Computed values

DFT-r2SCAN gives Hg6STe5 (space group P-4m2) a calculated density of 7.652 g/cm³, an average nearest-neighbor distance ⟨d$_{NN}$⟩ of 2.788 Å, a unit-cell parameter a of 4.592 Å, a unit-cell edge length c of 19.29 Å and a mean distance between the mercury site and the 4 closest atoms of 2.805 Å.